According to r2SCAN+rVV10, C18H18Br2O10 (space group P-1, no. 2) has a C 2p electron count per atom (filled states) of 2.5, an occupied C 2p band center relative to the valence band maximum of -5.45 eV, a H 1s electron count per atom (filled states) of 0.6, an occupied H 1s band center relative to the valence band maximum of -6.24 eV, an O 2p electron count per atom (filled states) of 4.6 and an occupied O 2p band center relative to the valence band maximum of -4.82 eV.